Simulation summary

Ni impurity at the Σ9 (221)[1$\bar{1}$0] symmetric tilt grain boundary in face-centered cubic Ag (area per solute atom of 0.76 nm²) was studied in PBEsol (remark: only its sign in r2SCAN was checked against measurements), where its Rice-Wang ΔW$_{sep}$ per solute, most favorable free-surface site on either side of the fracture (< 0 embrittling) equals 0.07 eV.
the reaction SiHI3* → SiHI2* + I* on Si-terminated ZrSi2(021) (axes c < a < b) was studied in harmonic transition-state theory on r²SCAN+rVV10//rev-vdW-DF2 (remark: the same calculation in rev-vdW-DF2 missed its lab check on barriers; no saddle, as the path falls straight to the products), where its log10 of the forward rate coefficient in s⁻¹ at 200 °C equals 11.4, its log10 of the forward rate coefficient in s⁻¹ at 300 °C equals 11.6, its log10 of the forward rate coefficient in s⁻¹ at 400 °C equals 11.7, its log10 of the reverse rate coefficient in s⁻¹ per surface site at 300 °C, for unit coverages of the reacting species equals -5.9 and its reactive sticking coefficient at 300 °C (log10) equals -0.2.